Calculated properties

ωB97M-V without VV10//ωB97X-D3(BJ) predicts that gaseous RuBr2(CO)2 (name: dibromodicarbonylruthenium) has a total dipole moment of 0.87 D.

r2SCAN meta-GGA gives an In atom (neighbours O at 2.02, 2.03, 2.04 and 2.06 Å; nearest metal In at 3.14 Å; 2.27 Å from the defect) at an O vacancy (charge +2; the missing O was bonded to 2 In, 1 Ga and 1 Zn; nearest metals In at 2.3 Å, Zn at 2.5 Å, In at 3.0 Å, Ga at 3.3 Å and Ga at 3.4 Å) in amorphous InGaZnO₄ cooled from the melt at 270 K/ps (remark: such values missed their lab check, which had only other elements; a learned potential made the glass; includes a lasting rearrangement of the glass; the sign means little, as η is near 1) a ¹¹⁵In NQCC (C_Q) of 309 MHz and an EFG asymmetry parameter η of 0.91.

optB88-vdW//r2SCAN+rVV10 gives the reaction O-H* + RuCpEt(CO)2 → O-Ru(C5H5)(CO)2* + C2H6 (RuCpEt(CO)2 = dicarbonyl(cyclopentadienyl)(ethyl)ruthenium) on amorphous TiO2 with 4.1 OH per nm² (1.46 nm² cell) (remark: not checked against measurements; one patch of a glass that a learned potential made) a reaction energy to the adsorbed products, relative to the separated reactants of -1.66 eV, an energy of the separated products relative to the separated reactants of -1.27 eV and a desorption energy of the gaseous by-product of 0.38 eV.

transition-state theory on r2SCAN+rVV10 gives the reaction PH3(g) + Cl* → PH2* + HCl(g) (exchange with a surface group; the two bonds swap partners) at a surface Si atom on Cl-covered Si(001)-2×1 (2.36 nm² cell) (remark: not checked against measurements) a decadic logarithm of the rate per available site in 1/s, from the gas phase over the barrier, at 1 Torr and 400 °C of -4.0, a decadic logarithm of the rate per available site in 1/s, from the gas phase over the barrier, at 1 Torr and 600 °C of -2.5, a decadic logarithm of the rate per available site in 1/s, from the gas phase over the barrier, at 1 Torr and 800 °C of -1.5 and a decadic logarithm of the rate per available site in 1/s, from the gas phase over the barrier, at 1 Torr and 1000 °C of -0.8.

LAK ΔSCF on r2SCAN geometries predicts that an In atom (with a share of the trapped electrons; neighbours O at 2.10, 2.24, 2.32, 2.39 and 2.43 Å; nearest metal In at 2.83 Å; 2.41 Å from the defect) at interstitial H (charge -1; as a hydroxyl; nearest metals Ga at 2.3 Å, In at 2.4 Å, In at 2.6 Å, Zn at 2.7 Å and In at 2.9 Å) in amorphous In-Ga-Zn-O (In:Ga:Zn = 2:1:2) (remark: not checked against measurements; a learned potential made the glass; metals trap two of the electrons, and in HSE06 such forms are almost never as stable as charge +1; without the cell's charged background, about 0.2 eV higher per unit of positive charge) has an In 3d core-level binding energy shift relative to the In average in the defect-free film of -0.08 eV.

r2SCAN with HSE06 band edges predicts that interstitial As in B-Nb2O5 (C2/c) (remark: a lower state may be missing; an unsure finite-size correction; the host's gap is unsure) has a trap level Et − Ev (5+/3+) of 2.95 eV and a trap depth Ec − Et (5+/3+) of 1.11 eV.

B2GP-PLYP-D3(BJ)//ωB97X-D3(BJ) gives the gas-phase dissociative ionization e⁻ + PtO(OH)2 → Pt(OH)2⁺ + O + 2 e⁻ (remark: not checked against measurements; a ground state's spin is unsure) a thermodynamic threshold (T = 0 K) of 12.95 eV.

LAK + Landauer transport gives the fcc Cu Σ3(111)[11̄0] symmetric tilt GB (coherent twin) with Al solute (substituting for Cu, 3.01 solute atoms per nm²) (remark: the same calculation in r2SCAN missed its lab check on pure metals' clean boundaries; the solute hardly binds there; the solute's site lies off the boundary plane; may not be converged) a segregation-induced change in GB specific resistance of 0.0431 fΩ m², a Sharvin-corrected specific resistance of 0.0687 fΩ m², a mean electron reflection probability of 7.12 % and a G/A (Landauer) of 1.036 ×10¹⁵ S/m².